Calculations on Ti6VSb [Amm2] with DFT (r2SCAN) yield a 3d-projected local density of states at the Fermi level per eV per titanium atom of 0.82, a 3d-projected local density of states at the Fermi level per eV per vanadium atom of 0.77, a 5s-projected local density of states at the Fermi level per eV per antimony atom of 0.014 and a 5p-projected local density of states at the Fermi level per eV per antimony atom of 0.086.

Calculations on Ba2Ge2Si [#12] with DFT (r2SCAN) yield a 5d-projected local density of states at the Fermi level per eV per barium atom of 0.29, a 4s-projected local density of states at the Fermi level per eV per germanium atom of 0.025, a 4p-projected local density of states at the Fermi level per eV per germanium atom of 0.33 and a 3p-projected local density of states at the Fermi level per eV per silicon atom of 0.21.

Calculations on Mg8Au2Sn [Cm] with DFT (r2SCAN) yield a 5d-projected local density of states at the Fermi level per eV per gold atom of 0.030, a 5s-projected local density of states at the Fermi level per eV per tin atom of 0.034 and a 5p-projected local density of states at the Fermi level per eV per tin atom of 0.35.

Calculations on La4OsPtBr2 [#10] with r²SCAN+rVV10 yield a 5d-projected local density of states at the Fermi level per eV per lanthanum atom of 0.41, a 4f-projected local density of states at the Fermi level per eV per lanthanum atom of 0.044, a 5d-projected local density of states at the Fermi level per eV per osmium atom of 0.058, a 5d-projected local density of states at the Fermi level per eV per platinum atom of 0.030 and a 4p-projected local density of states at the Fermi level per eV per bromine atom of 0.019.